We ran PBEsol on a neutral Co-on-Si antisite (site 2 of 3) in Co2WSi3 [P-4m2] (24-atom cell) (remark: doubtful: the moment doesn't fit the electron count, so bands are partly filled on this k-mesh) and found that its net spin magnetization integrated over the cell is 2.265 μB and its largest atomic spin magnetic moment is 1.465 μB. When a freestanding sheet of ZnIn₂S₄ [R3m] (number of layers: 1) is calculated with rVV10, the energy of cleavage is 0.53 J m-2. When a (112̄0)-oriented surface of CaIn₂ [P6₃/mmc] (d_slab = 9.7 Å) is calculated with r2SCAN, the calculated VBM–CBM gap is 0.00 eV. When RbCuTe3 [C2/c] is calculated with HSE06 (remark: doubtful: it includes the strain energy of another functional's geometry), the formation energy per atom is -0.42 eV atom⁻¹. When a (010)-oriented surface of MoRuGe₄ [P2₁/m] (d_slab = 7.0 Å) is calculated with vdW-DF-C09, the near-Fermi-level density of states (DOS, window half-width ≈ 0.2 eV) is 0.399 states/eV per atom. We ran WC on MnRu₅Ga₄ [P4/mmm] and found that its near-Fermi-level density of states (DOS, window half-width ≈ 0.2 eV) is 0.746 states/eV per atom, its spin polarization near the Fermi level is 16.68 % and its largest atomic spin magnetic moment is 2.833 μB. We ran PBEsol on a (100)-oriented surface of CuCd₂InS₄ [I4̄2m] (d_slab = 5.6 Å) and found that its calculated minimum direct energy gap is 1.480 eV. We ran TASK on CdZnSn₂As₄ [I4̄] and found that its electron effective mass is 0.04 m₀. When Y₃Sc₂Sb₃ [P6₃/mcm] is calculated with HSE06, the second-order elastic constant C33 is 147.6 GPa, the second-order elastic constant C44 is 42.13 GPa and the Poisson's ratio νH in the Hill approximation is 0.252. We ran HSE06 on a (001)-oriented surface of AuAsTe [C2/m] (d_slab = 11.8 Å) (remark: doubtful: it includes the strain energy of another functional's geometry) and found that its surface energy is 0.23 J m-2. We ran HSE06 on a neutral missing La atom (next to 6 Pt and 12 Zn) in La₂Pt₅Zn₅ [Pmmm] (pure-element reservoirs, 24-atom supercell) (remark: doubtful: it includes the strain energy of another functional's geometry) and found that its defect formation energy is 4.30 eV. When a Bi atom occupying a Pb lattice site (site 3 of 3) in Pb₅CdS₆ [C2/m] (1 of 15 replaced) is calculated with r2SCAN+SOC (remark: doubtful: it includes the strain energy of another functional's geometry), the substitutional energy is 0.95 eV.